First-principles data

| formula | symmetry | method | site moments (Cu) [μB] |
|---|---|---|---|
| triclinic CuCdCl4·4H2O | #2 | r2SCAN+U+rVV10 | 0.70 |